formula	case	method	remark	result
B interstitial at the coincidence-lattice interface between tetragonal MoSi$_{2}$(110) and Si-terminated 3C-SiC(111)	0.71 nm² of interface per solute atom, surface cell ratio 4:9, relative rotation 0.1°, residual SiC strain -2% / -2.3%	r2SCAN	not checked against measurements; an idealized interface, with no sites tried inside the SiC	segregation energy from an interstitial site in bulk MoSi2 (negative if bound) (most stable site) -1.49 eV
Cl at the asymmetric 60° grain boundary (-9 3 4)/(-5 -1 20) in C11b MoSi2	lowest-energy configuration found, 3.32 solute atoms/nm²	RPBE	not checked against measurements; the solute changed the boundary's structure; counted from an added atom in the bulk, though it's lower there on a host's site; may not be converged with the cell's size; a lower structure may exist	segregation energy from an interstitial site in bulk MoSi2 (negative if bound) (mean per solute atom) -7.15 eV